Formula  Symmetry  Functional  Remark  Result
ZnInAlS4  R3m  HSE06+D3  relaxed again to a c axis 10% shorter than its try's  highest vibration at Γ, without the longitudinal shift, in HSE06 493 cm⁻¹; share of the strongest infrared line in the strength of all, in HSE06 26 %; strength of the strongest infrared line in HSE06 864 km/mol per formula unit; strength per volume of all the infrared lines in HSE06 24.20 km/mol per Å³
Suzuki-phase Na6MgBr8  -  HSE  -  highest vibration at Γ, without the longitudinal shift, in HSE06 238 cm⁻¹; strength of the strongest infrared line in HSE06 714 km/mol per formula unit; strength per volume of all the infrared lines in HSE06 4.37 km/mol per Å³; share of the strongest infrared line in the strength of all, in HSE06 39 %; frequency of the strongest infrared line in HSE06 132 cm⁻¹
Ga2AlN3  Imm2  HSE  -  highest vibration at Γ, without the longitudinal shift, in HSE06 718 cm⁻¹; scattering efficiency of the strongest Raman line between 150 and 450 cm⁻¹ in HSE06 3.7 10⁻⁹ per cm and steradian; scattering efficiency of all the Raman lines between 150 and 450 cm⁻¹, longitudinal ones aside, in HSE06 9.3 10⁻⁹ per cm and steradian; share of the strongest Raman line between 150 and 450 cm⁻¹ in the spectrum's area, in HSE06 4 %; strongest Raman line between 150 and 450 cm⁻¹ in HSE06 256 cm⁻¹
KCuS  Pnma  HSE  -  highest vibration at Γ, without the longitudinal shift, in HSE06 412 cm⁻¹; scattering efficiency of the strongest Raman line between 150 and 450 cm⁻¹ in HSE06 37.2 10⁻⁹ per cm and steradian; scattering efficiency of all the Raman lines between 150 and 450 cm⁻¹, longitudinal ones aside, in HSE06 73.6 10⁻⁹ per cm and steradian; share of the strongest Raman line between 150 and 450 cm⁻¹ in the spectrum's area, in HSE06 33 %
ZnGaAsS  R3m  HSE  -  highest vibration at Γ, without the longitudinal shift, in HSE06 310 cm⁻¹; scattering efficiency of the strongest Raman line between 150 and 450 cm⁻¹ in HSE06 415.4 10⁻⁹ per cm and steradian; scattering efficiency of all the Raman lines between 150 and 450 cm⁻¹, longitudinal ones aside, in HSE06 1175.9 10⁻⁹ per cm and steradian; share of the strongest Raman line between 150 and 450 cm⁻¹ in the spectrum's area, in HSE06 34 %
Na6CdI8  Fm-3m  HSE  -  highest vibration at Γ, without the longitudinal shift, in HSE06 170 cm⁻¹; strength of the strongest infrared line in HSE06 1233 km/mol per formula unit; strength per volume of all the infrared lines in HSE06 2.86 km/mol per Å³; share of the strongest infrared line in the strength of all, in HSE06 80 %; frequency of the strongest infrared line in HSE06 110 cm⁻¹
α-potassium nitrate  Pnma  HSE06+D3  -  highest vibration at Γ, without the longitudinal shift, in HSE06 1544 cm⁻¹; share of the strongest infrared line in the strength of all, in HSE06 44 %; strength of the strongest infrared line in HSE06 776 km/mol per formula unit; strength per volume of all the infrared lines in HSE06 22.68 km/mol per Å³; frequency of the strongest infrared line in HSE06 1473 cm⁻¹
Cu2ZnSiTeSe3  Cm  HSE  -  highest vibration at Γ, without the longitudinal shift, in HSE06 408 cm⁻¹; strength of the strongest infrared line in HSE06 325 km/mol per formula unit; strength per volume of all the infrared lines in HSE06 7.77 km/mol per Å³; share of the strongest infrared line in the strength of all, in HSE06 23 %
CuGaAl4Se8  P-42m  HSE  -  highest vibration at Γ, without the longitudinal shift, in HSE06 429 cm⁻¹; strength of the strongest infrared line in HSE06 1489 km/mol per formula unit; strength per volume of all the infrared lines in HSE06 12.22 km/mol per Å³; share of the strongest infrared line in the strength of all, in HSE06 36 %
In2Ga3P3S3  Pmm2  HSE  -  highest vibration at Γ, without the longitudinal shift, in HSE06 393 cm⁻¹; strength of the strongest infrared line in HSE06 653 km/mol per formula unit; strength per volume of all the infrared lines in HSE06 14.35 km/mol per Å³; share of the strongest infrared line in the strength of all, in HSE06 18 %
copper zinc silicon sulfide (Cu2ZnSiS4)  Pmn2_1  HSE  -  highest vibration at Γ, without the longitudinal shift, in HSE06 532 cm⁻¹; scattering efficiency of the strongest Raman line between 150 and 450 cm⁻¹ in HSE06 550.6 10⁻⁹ per cm and steradian; scattering efficiency of all the Raman lines between 150 and 450 cm⁻¹, longitudinal ones aside, in HSE06 1637.4 10⁻⁹ per cm and steradian; share of the strongest Raman line between 150 and 450 cm⁻¹ in the spectrum's area, in HSE06 32 %; strongest Raman line between 150 and 450 cm⁻¹ in HSE06 392 cm⁻¹
Ag2CuCoO4  P2/m  HSE  -  highest vibration at Γ, without the longitudinal shift, in HSE06 653 cm⁻¹; strength of the strongest infrared line in HSE06 1050 km/mol per formula unit; strength per volume of all the infrared lines in HSE06 37.02 km/mol per Å³; share of the strongest infrared line in the strength of all, in HSE06 31 %; frequency of the strongest infrared line in HSE06 545 cm⁻¹